DFT results

Hf3Co4Ge2Si2 (space group Immm), neutral Ge-on-Co antisite, 33-atom cell, from the pure elements
functional: PET-OMat-S (machine-learned potential)
ΔEf: 1.60 eV

triclinic FrBrCl₃ (space group P1), neutral vacant Cl site (VCl) (site 1 of 6), 30-atom cell, from the pure elements
functional: DFT-PBEsol
ΔEf: 1.23 eV